Computed values

Crystal & Space group & Functional & Result \\
\hline
Co3Sn(PO4)4 & Pm & HSE06 & calculated minimum vertical gap between the valence and conduction bands 1.70 eV; calculated SOC-corrected band gap 1.62 eV \\
FeAlGe & P4/nmm & r2SCAN & E_form -0.1 eV atom⁻¹ \\
KPuO2 & R-3m & r2SCAN & minimum Pu–O interatomic distance 2.39 Å; minimum K–O interatomic distance 2.83 Å \\
Pt5AuSi & P4/mmm & r2SCAN & (ρλ)_max (worst transport axis) 10.1 ×10⁻¹⁶ Ω m² \\